Calculated properties

According to rev-vdW-DF2, Mo(PhEt)2 adsorbed on Mo(110) precovered with 9.1 CO per nm² (1.75 nm² cell, PhEt: ethylbenzene) (remark: this method missed its lab check on clean surfaces; includes a transfer of charge that depends on the cell, and is probably overstated; it binds differently on the clean surface) has a change in E_ads with respect to the pristine surface (positive = less strongly bound) of 0.16 eV.